DFT results

| Crystal | Theory | Shear modulus (VRH average) [GPa] | VRH-averaged elastic modulus E [GPa] | ΔE relative to P3m1 [meV atom⁻¹] |
|---|---|---|---|---|
| 2H-Si0.5Ge0.5 | SevenNet-0 (machine-learned potential) | 32.42 | 85.29 | 2.12 |